Simulation summary

crystal & case & method & remark & conduction band minimum below the vacuum level [eV] \\
\hline
Li₄OI₂ & sheet, biaxial strain ε∥ = +2.25% & LDA & - & 2.06 \\
VReSe4 & sheet, on the lattice of VReS4 & LDA & - & 4.21 \\
hafnium disulphide & sheet, biaxial strain ε∥ = -1.5% & r2SCAN & - & 5.13 \\
ScGe₂SbS₅ & sheet & PBEsol+SOC & doubtful & 5.70 \\